DFT results

Calculations on tetragonal La2Pt2Au [P4/mbm] with HSE06 hybrid DFT yield a density of states N(E) averaged over approximately E_F ± 0.4 eV of 0.482 states/eV per atom.

With DFT (PBEsol), we obtain for monoclinic Mg6Pt5Au [P2/m] a density of states N(E) averaged over approximately E_F ± 0.4 eV of 0.237 states/eV per atom.

Calculations on TaW3S3Se5 [Cm] with r2SCAN+rVV10 yield a density of states N(E) averaged over approximately E_F ± 0.4 eV of 0.284 states/eV per atom.

Experiment gives MnAl (τ, P4/mmm) an ordered moment of 1.94 μB (for Mn). Calculations on cubic MnAl [Pm-3m] with DFT-LDA yield a density of states N(E) averaged over approximately E_F ± 0.4 eV of 0.991 states/eV per atom, a spin polarization near the Fermi level of -74.66 % and a largest local spin magnetic moment μ_spin of 1.746 Bohr magnetons.

With vdW-DF2, we obtain for orthorhombic SrCo2Ga3 [Cmcm] a density of states N(E) averaged over approximately E_F ± 0.4 eV of 0.724 states/eV per atom.

Calculations on a neutral C_i center in tetragonal Ti2PdIn [P4/mmm] (calculated in a cell of 32 atoms) with HSE06 hybrid DFT yield a density of states N(E) averaged over approximately E_F ± 0.4 eV of 0.762 states/eV per atom.

Calculations on a Pt_Co center in tetragonal CoNi [I41/amd] (on 1 of 16 sublattice sites) with r2SCAN meta-GGA yield a density of states N(E) averaged over approximately E_F ± 0.4 eV of 0.842 states/eV per atom, a spin polarization near the Fermi level of -67.55 %, a net spin magnetisation per cell of 39.68 Bohr magnetons and a largest local spin magnetic moment μ_spin of 2.012 Bohr magnetons.

Calculations on cubic NiRh3Al8 [Pm-3m] with mBEEF yield a density of states N(E) averaged over approximately E_F ± 0.4 eV of 0.432 states/eV per atom and an energy of mixing ΔE_mix (reference states: RhAl2 and NiAl2, both in space group Fm-3m) of 5.866 meV atom⁻¹.

With r2SCAN+rVV10, we obtain for hexagonal V2Fe3Si [P63/mmc] a density of states N(E) averaged over approximately E_F ± 0.4 eV of 0.729 states/eV per atom, a spin polarization near the Fermi level of 37.39 % and a largest local spin magnetic moment μ_spin of 2.039 Bohr magnetons.

Calculations on monoclinic BaSr2Zn [C2/m] with HISS yield a density of states N(E) averaged over approximately E_F ± 0.4 eV of 0.848 states/eV per atom.

Calculations on a neutral Pd_Ag center (site 2 of 2) in orthorhombic PdAg3 [Pmmn] (calculated in a cell of 32 atoms) with r2SCAN meta-GGA yield a density of states N(E) averaged over approximately E_F ± 0.4 eV of 0.263 states/eV per atom.

Calculations on tetragonal NbVAl6 [P4/mmm] with WC yield a density of states N(E) averaged over approximately E_F ± 0.4 eV of 0.237 states/eV per atom.

With TM, we obtain for a neutral Ni_Ge center in hexagonal Ni3Ge [P63/mmc] (calculated in a cell of 24 atoms) a density of states N(E) averaged over approximately E_F ± 0.4 eV of 1.186 states/eV per atom, a spin polarization near the Fermi level of -14.16 % and a largest local spin magnetic moment μ_spin of 0.522 Bohr magnetons.

With r2SCAN meta-GGA, we obtain for O substituting for N (next to 3 Hf and 3 Nb) in Hf2NbCr2N5 [R3m] (1 in 20) a density of states N(E) averaged over approximately E_F ± 0.4 eV of 0.282 states/eV per atom, a spin polarization near the Fermi level of 14.12 %, a net spin magnetisation per cell of 22.03 Bohr magnetons and a largest local spin magnetic moment μ_spin of 2.605 Bohr magnetons.

With HSE06 hybrid DFT, we obtain for Se substituting for Br (site 1 of 2) in Sc4BBr3Cl2 [P-1] (1 in 9) a density of states N(E) averaged over approximately E_F ± 0.4 eV of 0.283 states/eV per atom.

Calculations on a neutral Ir-on-La antisite in LaIrAl6 [P4/mmm] (32-atom cell) with r2SCAN meta-GGA yield a density of states N(E) averaged over approximately E_F ± 0.4 eV of 0.417 states/eV per atom.

Calculations on Sn4BiTe5 [I4/m] with r2SCAN meta-GGA yield a density of states N(E) averaged over approximately E_F ± 0.4 eV of 0.415 states/eV per atom.

With v2-sregTM, we obtain for Mg2CdSc3Ta3 [Fmm2] (remark: doubtful: the average over energy may be far from the value at the Fermi level itself, and can even change the other way) a density of states N(E) averaged over approximately E_F ± 0.4 eV of 0.645 states/eV per atom.

With DFT (PBEsol), we obtain for a Ti_Nb center in cubic Nb2MoCo [Fm-3m] (on 1 of 16 sublattice sites) a density of states N(E) averaged over approximately E_F ± 0.4 eV of 0.821 states/eV per atom, a spin polarization near the Fermi level of 19.32 %, a net spin magnetisation per cell of 7.336 Bohr magnetons and a largest local spin magnetic moment μ_spin of 0.973 Bohr magnetons.

Calculations on a Sb_Bi center in rhombohedral MgIn8Bi6 [R-3] (on 1 of 12 sublattice sites) with DFT (PBEsol) yield a density of states N(E) averaged over approximately E_F ± 0.4 eV of 0.407 states/eV per atom.

With r2SCAN meta-GGA, we obtain for a neutral V_Zr center (7-fold site) in hexagonal Zr5Pb3Sb [P63/mcm] (calculated in a cell of 36 atoms) a density of states N(E) averaged over approximately E_F ± 0.4 eV of 0.558 states/eV per atom.

With rVV10, we obtain for a W_Mo center in monoclinic TaMoS3Te [P2/m] (on 1 of 4 sublattice sites) a density of states N(E) averaged over approximately E_F ± 0.4 eV of 0.504 states/eV per atom.

With SOGGA11, we obtain for orthorhombic YPt5Al2 [Fmmm] a density of states N(E) averaged over approximately E_F ± 0.4 eV of 0.231 states/eV per atom.

With DFT (PBEsol), we obtain for tetragonal VRuIr6 [P4/mmm] a density of states N(E) averaged over approximately E_F ± 0.4 eV of 0.911 states/eV per atom.

With HSE06 hybrid DFT, we obtain for hcp Al a density of states N(E) averaged over approximately E_F ± 0.4 eV of 0.377 states/eV per atom.

Calculations on a neutral V_N center in rhombohedral Y2SnN [R-3m] (calculated in a cell of 28 atoms) with HSE06 hybrid DFT yield a density of states N(E) averaged over approximately E_F ± 0.4 eV of 0.327 states/eV per atom.

With DFT (PBEsol), we obtain for a C_B center in tetragonal BaIr2B2 [I4/mmm] (on 1 of 10 sublattice sites) a density of states N(E) averaged over approximately E_F ± 0.4 eV of 0.292 states/eV per atom.

With DFT (PBEsol), we obtain for a N_C center (next to 2 Hf and 4 Zr) in tetragonal Hf5Zr2C7 [I4/mmm] (7.14% N doping) a density of states N(E) averaged over approximately E_F ± 0.4 eV of 0.147 states/eV per atom.

Calculations on hexagonal DyAl3C3 [P63/mmc] with HISS (remark: doubtful: the run may have ended in a false, metastable or unconverged electronic or spin state) yield a density of states N(E) averaged over approximately E_F ± 0.4 eV of 0.308 states/eV per atom, a spin polarization near the Fermi level of -98.84 % and a largest local spin magnetic moment μ_spin of 4.922 Bohr magnetons.

Calculations on triclinic Ba2Mg2Ga [P-1] with r2SCAN-L yield a density of states N(E) averaged over approximately E_F ± 0.4 eV of 0.688 states/eV per atom.

Calculations on Ni substituting for Co (next to 8 Co and 4 Pd) in Co5Pd3 [I4/mmm] (20% Ni) with HSEsol yield a density of states N(E) averaged over approximately E_F ± 0.4 eV of 0.397 states/eV per atom, a spin polarization near the Fermi level of -48.84 %, a net spin magnetisation per cell of 10.18 Bohr magnetons and a largest local spin magnetic moment μ_spin of 2.267 Bohr magnetons.

Calculations on a neutral Zr_Fe center in tetragonal FeZrAs2 [P4/nmm] (calculated in a cell of 32 atoms) with DFT (PBEsol) yield a density of states N(E) averaged over approximately E_F ± 0.4 eV of 0.667 states/eV per atom.